Computed values

compound  symmetry  system  theory  result
LaNiAl2  Cmmm  +0.75% biaxial strain in the (001) plane  SevenNet-l3i5 (machine-learned potential)  atomic volume 20 Å3/atom
orthorhombic ordered Hf₀.₅Zr₀.₅O₂  Cmmm  +1% isotropic strain within the (001) plane  DFT-PBE  lowest optical phonon frequency at Γ (imaginary shown as negative) 106.6 1/cm; average ε∞ 4.853; directionally averaged long-wavelength refractive index 2.203